Formula	Space group	System	Theory	Phonon frequency below which 50% of the heat is carried for a grain size of 100 nm [cm-1]	Phonon frequency below which 90% of the heat is carried for a grain size of 100 nm [cm-1]
AlVO4	P-1	at 300 K	r2SCAN	89	275
Cd2Ge2AsP3	C2	at 600 kelvin	r2SCAN	48	129